Computed values

Within GGA-PBEsol, the V_Ge^0 defect in RhCaGeSi2 [I4mm] (25-atom supercell, referenced to the pure elements) is found to have a formation enthalpy of 1.98 eV.